crystal & symmetry & system & method & remark & result \\
\hline
a Si dangling bond (backed by three O) near the interface of SiO2 on Si(001) (model 4) & - & 3.3 Å into the amorphous SiO2 from interface 1 & TASK & one site in one model; its depth differs with its charge; the same calculation in HSE06 missed its lab check & effective correlation energy U (charge 0) 1.56 eV \\
CoSi2 & Fm-3m & free-standing 1.24 nm thick (100) film, 9 atomic layers, both faces Si-terminated, with 7.1 F atoms/nm² adsorbed in an ordered layer on the top face & PBEsol on rescaled r²SCAN geometries & - & density of states at the Fermi level (per atom of the conductor) 0.413 states/(eV atom) \\
Si$_2$H$_6$* dissociation to SiH$_3$SiH$_2$* + H* on N(CH$_3$)$_2$/Mo(110) with 4.5 N(CH$_3$)$_2$ species/nm² & - & surface cell area 1.12 nm² & harmonic transition-state theory on r²SCAN+rVV10//rev-vdW-DF2 & the same calculation in rev-vdW-DF2 missed its lab check on clean surfaces' barriers; the saddle is mainly another motion than the bond's breaking & log10 of the reaction probability per collision from the gas (300 °C, if the layer doesn't block it) -8.9 \\
gaseous Nb(O)Me2 & - & name: dimethyloxoniobium & PBE0-D3(BJ)//ωB97X-D3(BJ) & not checked against measurements & vertical ionization energy 7.59 eV; adiabatic ionization energy 7.33 eV; vertical electron affinity 0.67 eV \\